The neutral oxygen vacancy in Ba₂HfTaO₆ (P6₃/mmc, #194) was studied in r²SCAN, where its change in net spin moment caused by a single vacancy equals 0.00 Bohr magnetons. Within r²SCAN, a neutral N vacancy in Mg2ZnBN3 (P63/mmc) is found to have a change in net spin moment caused by a single vacancy of 0.58 Bohr magnetons. The neutral nitrogen vacancy in Ti₂CN (R3̄m, #166) was studied in r²SCAN, where its change in net spin moment caused by a single vacancy equals 0.00 Bohr magnetons. The neutral carbon vacancy in HfAl₄C₄ (P3̄m1, #164) was studied in r²SCAN, where its change in net spin moment caused by a single vacancy equals 0.00 Bohr magnetons. The neutral manganese vacancy in MnV₂O₃ (C2/m, #12) was studied in r²SCAN, where its change in net spin moment caused by a single vacancy equals 4.29 Bohr magnetons. The neutral magnesium vacancy in Mg₂Pt₄Si (P4/mmm, #123) was studied in r²SCAN, where its change in net spin moment caused by a single vacancy equals 0.00 Bohr magnetons. Within r²SCAN, the neutral aluminum vacancy in TaNi₁₃Pd₂Al₄ (P4/mmm, #123) is found to have a change in net spin moment caused by a single vacancy of 1.68 Bohr magnetons. Within r²SCAN, the neutral zinc vacancy in kesterite Cu₂ZnSiS₄ is found to have a change in net spin moment caused by a single vacancy of 1.58 Bohr magnetons. The neutral cadmium vacancy in Na₂Cd₁₅Si₈O₃₂ (P1̄, #2) was studied in r²SCAN (remark: unsure), where its change in net spin moment caused by a single vacancy equals 0.00 Bohr magnetons. Within r²SCAN, the neutral copper vacancy in CaY₃CuAu₃Si₄ (C2/m, #12) is found to have a change in net spin moment caused by a single vacancy of 0.00 Bohr magnetons. A neutral Ta vacancy in Ta49Si23 (P422) was studied in r²SCAN, where its change in net spin moment caused by a single vacancy equals 0.00 Bohr magnetons. Within r²SCAN+rVV10, the neutral tellurium vacancy in Sr₁₂Ca₄BiAs₃Te₁₀ (R3̄m, #166) is found to have a change in net spin moment caused by a single vacancy of 0.00 Bohr magnetons.